ScAgZr2O6 (space group I-42m); DFT-PBEsol; volume 12.4 Å³/atom